DFT results

## HfNbF₆ (space group P4/mmm, no. 123), P4/mmm-ordered, unlike-pair fraction 33%
PBEsol results
electronic DOS in a window of about ±0.4 eV centered on the Fermi energy: 0.669 states/eV per atom
total energy with respect to the Fm3̄m-ordered phase: 7.665 meV/atom

## La₂Fe₁₇ (space group R3̄m, no. 166)
HSE06 results
electronic DOS in a window of about ±0.4 eV centered on the Fermi energy: 0.430 states/eV per atom
spin polarization near the Fermi level: -41.76 %
maximum site-projected spin moment: 3.018 μ_B

## Hf4NbWN6 (space group Amm2)
HSE06 results
electronic DOS in a window of about ±0.4 eV centered on the Fermi energy: 0.206 states/eV per atom

## Ti₃MoPd₂ (space group P3̄m1, no. 164)
r2SCAN results
electronic DOS in a window of about ±0.4 eV centered on the Fermi energy: 0.924 states/eV per atom